formula; space group; method; remark; result; observed
CeU2O6; P-3m1, trigonal; r²SCAN+U; the magnetic order is undecided; "maximum on-site magnetic moment 1.47 Bohr magnetons; μ_0M 0.38 T; absolute value of the spin polarization at E_F 100 %; energy by which FM order is favored over the best competing order 1 meV per magnetic atom"; -
Ca5Mn3As2F10; Cm, monoclinic; r²SCAN+U; the magnetic order is undecided; "maximum on-site magnetic moment 4.25 Bohr magnetons; μ_0M 0.19 T"; -
Li2Co2(PO4)(P2O7); Cm, monoclinic; r²SCAN+U; -; "maximum on-site magnetic moment 3.01 Bohr magnetons; μ_0M 0.00 T; energy by which FM order is favored over the best competing order -12 meV per magnetic atom"; -
CaMnO3; Fddd, orthorhombic; r²SCAN+U; -; "maximum on-site magnetic moment 2.65 Bohr magnetons; μ_0M 0.00 T; energy by which FM order is favored over the best competing order -14.5 meV per magnetic atom"; CaMnO3 (perovskite, Pnma): ordered moment = 2.7 μB (for Mn, 97% of Mn as Mn4+)